crystal & symmetry & case & functional & remark & result \\
\hline
Bi diffusion along the Rh(111)/O-terminated α-quartz SiO₂(0001) coincidence interface & - & commensurate 13:4 interface supercell, rotated 13.9°, SiO₂ strained -1.5%/-1.5% & RPBE & the same calculation in r2SCAN missed its lab check; an idealized interface; metastable, as the host can rebuild around the defect; the defect probably lies lower away from the interface; may depend on the cell's width & Em^[1̄01] (Bi interstitial/interstitialcy) 2.30 eV; Em^[12̄1] (Bi interstitial/interstitialcy) 2.30 eV \\
amorphous Ga-Zn mixed oxide with a molar Ga-to-Zn ratio of 1:5 & - & O atom (neighbours Ga at 1.84 Å (which has 4 O), Ga at 1.88 Å (4 O), Ga at 1.97 Å (3 O); 3.52 Å from the defect) at an O vacancy (charge 0; the missing O was bonded to 1 Ga and 3 Zn; nearest metals Ga at 1.6 Å, Zn at 1.7 Å, Zn at 2.6 Å, Zn at 2.8 Å and Ga at 3.2 Å), broadened by 1 eV, energy scale aligned to the experimental peak of ZnO & LAK with a full core hole on r2SCAN geometries & not checked against measurements; a learned potential made the glass & peak absorption cross section at the oxygen K edge (1st peak out of 3) 0.97 Mb; σ_abs at O K-edge peak 2 of 3 1.12 Mb; photoabsorption cross-section σ at the 3rd of 3 O K-edge peaks 0.68 Mb \\
BN & F-43m & Be on B's site next to Mg on B's site, charge -1, spin 1/2, about Cs symmetry, nucleus: N with 3 B at 1.50 to 1.52 Å and 1 Mg at 1.85 Å, 2.96 Å from the atom with the most spin & r2SCAN on HSE06 geometries & in a test radical the isotropic part was over 25% off the all-electron value & ¹⁴N Fermi contact hyperfine constant 2.44 MHz; axial part b of the ¹⁴N hyperfine interaction (A∥ = a_iso + 2b) 2.43 MHz \\
HfO2 & Pca21 & N on O's site next to Si on Hf's site, charge 0, spin 1/2, on the O site with 3 Hf at a mean 2.10 Å, about C1 symmetry, nucleus: Hf with 6 O at 2.10 to 2.22 Å and 1 N at 2.24 Å, 2.24 Å from the atom with the most spin & r2SCAN on HSE06 geometries & this charge is never the stable one; the electron may be partly the host's own; the isotropic part lacks core polarization & isotropic hyperfine coupling constant of ¹⁷⁷Hf -23.5 MHz; ¹⁷⁷Hf anisotropic hyperfine parameter b (A∥ = a + 2b) -0.70 MHz \\
the reaction PF* → F* + P* on Mo/Si-terminated tetragonal MoSi2(110) & - & - & RPBE//rev-vdW-DF2 & not checked against measurements & reaction energy at infinite separation of the adsorbed species -1.29 eV \\
Ru(PhEt)(chd) adsorbed on Ru(10-15) precovered with 5.9 NH per nm² & - & 1.69 nm² cell, PhEt: ethylbenzene, chd: 1,3-cyclohexadiene & optB88-vdW//rev-vdW-DF2 & the same calculation in rev-vdW-DF2 missed its lab check on clean surfaces; a bond is so stretched that an adsorbate may be little more than its pieces; the layer rearranges into a higher form than its reference, and a lower one may exist; an adsorbate's ring lies on the surface, and has nearly left its metal; it may split as it lands; the search may have missed a lower arrangement of the layer & adsorbate binding energy (negative = attractive) -2.87 eV \\
the reaction Ir(CH2CHCH2)(CO)3* → Ir(CH2CCH2)(CO)3* + H* on Ir(211) precovered with 7.7 O per nm² & - & 1.82 nm² cell & harmonic transition-state theory on rev-vdW-DF2 & this method missed its lab check on clean surfaces' barriers; the barrier may be too high, as the path starts above the reactants' lowest state; may be too fast, as any rise to the separated fragments isn't counted & base-10 logarithm of the reaction probability per incident gas molecule at 300 °C, if not blocked by the layer 0.0 \\
(112̄0) face of 4H-SiC terminated by hydrogen & - & neutral S atom on C's site, in-plane supercell area of 1.07 nm² & r2SCAN+rVV10 & this method missed its lab check & segregation energy from the fifth atomic layer to the second atomic layer (negative if favourable) -0.87 eV; segregation energy from the fifth atomic layer to the third atomic layer, negative if favourable -0.03 eV \\
reaction Al(hfac)Cl2* → Al(hfac)Cl* + Cl* on Al/Cu-terminated θ-CuAl2(101) & - & hfac: hexafluoroacetylacetonate & r2SCAN+rVV10//rev-vdW-DF2 & the same calculation in rev-vdW-DF2 missed its lab check; the surface itself rearranges; an earlier saddle may be higher & activation energy from the adsorbed reactant 0.11 eV \\
β-Si₃N₄(0001) (NH₂: 6.0/nm², NH: 6.0/nm²) & - & reaction N-AlMe(OiPr)* + N2H4 → N-Al(OiPr)(NHNH2)* + CH4 (co-reactant's ligand exchange; following N-H* + AlMe2(OiPr) → N-AlMe(OiPr)* + CH4; the grafted Al is bonded to one N and two NH2 of the surface), in-plane supercell area of 1.50 nm² & HSE06-D3(BJ)//r2SCAN+rVV10 with a ωB97M-V cluster correction & r2SCAN+rVV10 missed its lab check on barriers; a lower path may exist & reaction barrier with respect to the adsorbed initial state 1.49 eV; E(TS) − E(separated reactants) 0.98 eV; backward barrier from an intermediate 2.21 eV \\
low-cristobalite SiO₂(101) (single-silanol coverage: 4.9 nm⁻²) & - & band of the Si-O stretch of OH bonded to Si (mixed with the motion of the slab's own bonds; the lower in wavenumber of 2 such; 2 modes per cell) at the reacting site after the step O-H* + Si(nPr)(OMe)3 → O-Si(nPr)(OMe)2* + MeOH, in-plane cell area of 1.6 nm² & r2SCAN+rVV10 & such values missed their lab check in r2SCAN+rVV10; the product may have lower forms & lowest harmonic frequency in the band 904 1/cm; harmonic vibrational frequency of the band's highest mode 910 1/cm \\
ordered GeSe₀.₂₅S₀.₇₅ & P1̄ & Ti atom occupying a Ge lattice site, chemically ordered alloy, 2i site, 3 S neighbors, mean bond length 2.44 Å & HSE06 hybrid DFT & this method missed its lab check on levels & ZPL energy for electron capture by the +1 charge state 0.99 eV; dFC (electron capture, initial charge state +1) 0.22 eV; mean energy of the phonons coupled to electron capture by a center of charge +1 34 meV; lower limit of the Huang-Rhys parameter for electron capture at q = +1 6.4; classical nonradiative multiphonon (NMP) barrier for electron capture in charge state +1 0.70 eV; PL peak position for radiative electron capture by the +1 charge state 0.78 eV \\
amorphous Ga-Zn mixed oxide with a molar Ga-to-Zn ratio of 1:1 & - & Zn atom (bonded to 4 O at 1.91 to 2.08 Å) (the lower in coupling of 2 such), pristine, quenched model 8 & r2SCAN with semicore states & such values missed their lab check; a learned potential made the glass & ⁶⁷Zn quadrupole coupling constant (C_Q) -21.1 MHz \\
the gas-phase dissociation GeH(NMe2)⁺ → GeH + NMe2⁺ (rearranged) & - & - & ωB97M-V//ωB97X-D3(BJ) & not checked against measurements & dissociation energy at 0 K 0.69 eV \\
hafnium-doped, cation-deficient AlN, hexagonal BN-like polymorph with planarity enforced, 6.25% dopant and 2.08% compensating vacancies on cation sites & - & Al₄₄Hf₃N₄₈ SQS supercell, one configuration, coherent with wurtzite (0001) at +2% biaxial strain & r2SCAN meta-GGA & not checked against measurements & lattice parameter a 3.205 angstrom; lattice constant c 4.385 angstrom \\
amorphous In-Zn oxide (In:Zn = 1:5) & - & O atom (bonded to 4 Zn at 1.91 to 2.03 Å), defect-free, quenched sample 3 & LAK on r2SCAN geometries & such values missed their lab check; a learned potential made the glass & ¹⁷O QCC (C_Q) -2.54 MHz \\
Si DB with Si_2O backbonding near the HfSiO₄/Si(001) interface & - & 0.7 Å into the Si from interface 1, the upper (001) face of Si against HfSiO4, total charge -1, reaction: Si-H + H in a bond of the channel → bare Si + H2 & HSE06 + transition-state theory with a kT/h prefactor & one path at one site in one model; the bonds that change differ from those named; the reactants have a lower arrangement; this method missed its lab check & log₁₀ of the forward reaction rate (s⁻¹) including zero-point energy at 125 °C 2.5; log₁₀ of the forward reaction rate (s⁻¹) including zero-point energy at 400 °C 7.0 \\
solid Mo(C6H8N)3 (C6H8N has SMILES Cc1ccc(C)[n-]1) & - & molecular crystal, space group P21/c, Z = 8 in the primitive cell & rev-vdW-DF2 & - & mean Mo-N bond length 2.227 angstrom; mean Mo-C bond length 2.305 angstrom; nearest N–H distance between neighboring molecules 2.33 angstrom; shortest H···H contact between neighboring molecules 2.08 angstrom; nearest C–H distance between neighboring molecules 2.67 angstrom \\
B–O bond scission by F⁻(aq) in the B(OH)₂–OSi(OH)₃ cluster model of borosilicate glass & - & microsolvated with 1 extra H2O, 1 mol·L⁻¹ etchant, associative (via adduct) & LC-ωPBE-D3(BJ)/SMD//B3LYP-D4 & this method missed its lab check; the change with temperature is unreliable; with so few waters the barrier may be far off & log10 of the Eyring rate constant per bond (s⁻¹) at 80 °C and 1 M etchant 0.4 \\
Ni₂Si & Pnma & vanadium atom occupying a Si lattice site & r2SCAN meta-GGA & not checked against measurements & dissolution energy of V with elemental bulk V and Si as reference states 1.48 eV \\
reaction of H₃PO₄ with the titanium silicate model compound TiF₃-OSi(OH)₃ to break the Ti–O bond under aqueous conditions & - & 3 extra explicit H2O, [etchant] = 1 M, incoming ligand coordinates to the metal first & ωB97M-V/C-PCM//B3LYP-D4 & this method missed its lab check; includes the metal's uptake of water; the metal may hold too few waters; forms with a further bridge, which can be much lower, were left out & ΔG of the product complex vs. separated reactants (25 °C) -55.9 kJ/mol \\
diamond-cubic Ge & Fd3̄m & substitutional Cr dopant, -1 charge state with 3 unpaired e⁻ & r2SCAN + T-matrix & not checked against measurements; leaves out scattering by the defect's spin or reorientation & lowest phonon scattering resonance frequency (sharp or broad) from phase-shift analysis 1.1 THz \\
(111) CdF₂ surface & - & reaction Cd(HCOO)* + F* + HCOOH(g) → Cd(HCOO)2* + HF(g) at a top Cd atom (originally bonded to 7 F), surface area of 1.50 nm² per cell & HSE06-D3(BJ)//r2SCAN+rVV10 & not checked against measurements; a state may be metastable & ligand-uptake reaction energy -0.31 eV \\
bare Co(0001) surface & - & ordered monolayer of the phosphonic acid C11H26NO3P (R-PO(OH)2 → RPO3H* + ½ H2, R = 11-aminoundecyl) & optB88-vdW on rev-vdW-DF2 geometries & not checked against measurements; a small difference, which magnifies errors & reaction energy ΔEr per molecule inserted into the monolayer (from 3.17 to 3.81 molecules/nm², negative if downhill) -2.8 eV; reaction energy ΔEr per molecule inserted into the monolayer (from 3.81 to 4.76 molecules/nm², negative if downhill) -3.5 eV \\
cubic BAs & - & interstitial Br diffusion, path: the lowest for long-range travel, charge -1 & r2SCAN meta-GGA & a rival form or path lies close; not checked against measurements & ΔVm (> 0 if the migration barrier rises under compression) -0.3 Å³; biaxial strain sensitivity of the activation energy for migration, (001) plane, tension positive, signed minimum over orientations -53 meV/%; strain derivative of the migration barrier for biaxial strain in the (001) plane (tensile positive), maximum over orientations 117 meV/%; smallest signed change in migration barrier per unit tensile strain over all orientations, uniaxial stress along [110] -49 meV/%; max. dE_m/dε over orientations (uniaxial stress ∥ [110], tensile ε > 0) 165 meV/% \\
MgAl₂O₄ spinel & - & W interstitial & DD-RSH-CAM & a lower state may be missing; the guest may have taken a host atom's site; spin-orbit coupling matters here, and is left out; less sure for a partly filled d or f shell; an unsure finite-size correction; the host's gap may be too wide; this method missed its lab check & charge-state transition level (6+/5+) referenced to the VBM 2.07 eV; charge-state transition level (6+/5+) under the CBM 7.16 eV \\
aqueous oxidation of the Si-Si bond of SiH-Si under the dimer of a nine-atom cage cut from Si(100) and capped with H (a cluster model of silicon) by peracetic acid & - & alternative to the lowest reaction path found, via single-step oxidation, 3 extra explicit waters, c(etchant) = 1 mol/L & r2SCAN-D4/SMD//B3LYP-D4 & this method missed its lab check & ΔG‡ at 25 °C (maximum rise in G from the reactants or any prior minimum) 71.7 kJ/mol \\
gaseous PtI3 & - & name: platinum triiodide & r2SCAN-D4//ωB97X-D3(BJ) & not checked against measurements; this method's vertical and adiabatic electronic energies are in an impossible order, so at least one is poor & VIE 8.23 eV \\
gaseous Al2Cl6 & - & name: aluminium trichloride dimer & G0W0@ωB97X-D3(BJ)//ωB97X-D3(BJ) & - & electron binding energy of occupied level 1, numbered downward from the highest with degenerate levels taken together 12.2 eV \\
amorphous In-Ga mixed oxide with a molar In-to-Ga ratio of 1:1 & - & O atom (bonded to 2 In and 1 Ga; 1.60 Å from the defect) at interstitial H (charge -1; as a hydroxyl; nearest metals Ga at 2.3 Å, Ga at 2.5 Å, In at 2.5 Å, In at 3.2 Å and In at 3.2 Å) & LAK on r2SCAN geometries & such values missed their lab check; a learned potential made the glass; metals trap two of the electrons, and in HSE06 such forms are almost never as stable as charge +1; includes a lasting rearrangement of the glass; the sign means little, as η is near 1 & ¹⁷O QCC (C_Q) -2.58 MHz \\
gaseous GaClBr & - & name: bromochlorogallium & binary-encounter-Bethe (BEB) theory on G0W0 levels//ωB97X-D3(BJ) & this method missed its lab check & maximum total EI cross section 10.7 Å² \\
vapor-phase ligand metathesis of TiF₄ with In(CH₃)₃ giving Ti(CH₃)F₃ and In(CH₃)₂F & - & - & transition-state theory with Eckart tunneling on ωB97M-V//ωB97X-D3(BJ) & not checked against measurements; a lower saddle may exist; overstated, as the saddle lies below the reactants & decadic logarithm of the reaction rate constant in cm³ per molecule per second at 100 °C in the high-pressure limit -18.2; decadic logarithm of the reaction rate constant in cm³ per molecule per second at 200 °C in the high-pressure limit -16.3; decadic logarithm of the reaction rate constant in cm³ per molecule per second at 300 °C in the high-pressure limit -15.6; decadic logarithm of the reaction rate constant in cm³ per molecule per second at 400 °C in the high-pressure limit -15.5 \\